With r²SCAN+U, we obtain for orthorhombic strontium nickel tantalum oxide (Sr₄NiTaO₈) [Cmcm, #63] an E_f of -2.90 eV/atom.
With DFT (r2SCAN), we obtain for hexagonal intermetallic GdGaAl [P6̄m2, #187] an E_f of -0.63 eV/atom.
Calculations on Cd4SnBi7 [P2] with DFT (r2SCAN) yield an E_f of 0.09 eV/atom.
Calculations on YPt2Si [Cmcm] with DFT-PBE yield an E_f of -1.13 eV/atom.